DFT results

BaScAuTe3 in P21/m | PBEsol | shear modulus (Hill average) 15.41 GPa | Young's modulus (Hill average) 40.54 GPa | Poisson's ratio (Hill average) 0.316 | longitudinal speed of sound in a polycrystal 2.832 km/s | transverse speed of sound in a polycrystal 1.470 km/s | elastic Debye temperature 158.4 K
NbPdGe in Pnma | PET-OMat-S (machine-learned potential) | shear modulus (Hill average) 69.81 GPa | Young's modulus (Hill average) 184.8 GPa | highest zone-centre vibration of the computed cell 260.2 cm⁻¹ | Poisson's ratio (Hill average) 0.324 | longitudinal speed of sound in a polycrystal 5.364 km/s | transverse speed of sound in a polycrystal 2.738 km/s